Simulation summary

Calculations on CdAl4Sb4Se (R3m) (+1.2% uniaxial strain along [11-20]) with DFT-HSE06 yield a theoretical bandgap of 1.50 eV. With GW (G₀W₀@HSE06), we obtain for CdGeI4 (C2/m) a theoretical bandgap of 3.24 eV. With DFT-PBEsol, we obtain for LaAuPb (P63mc) (+2.25% shear strain between [1-100] and [0001]) a theoretical bandgap of 0.00 eV. With DD-r²SCANH, we obtain for Na2CdSnCl6 (R3) a theoretical bandgap of 4.76 eV. Calculations on ordered Hf0.5Ti0.5SnS4 (C2/m) (+3.6% biaxial strain in the (001) plane) with DFT-HSE06 yield a theoretical bandgap of 0.65 eV. Calculations on Ca2MnI6 (P-31m) (at 1 GPa) with PBEsol+SOC yield a theoretical bandgap of 1.67 eV. Calculations on NbTiCSi (R3m) with DFT (LDA) yield a theoretical bandgap of 0.00 eV. Calculations on Cd3MnS3Se (P4/mmm) with TM (remark: not the ground state) yield a theoretical bandgap of 0.00 eV.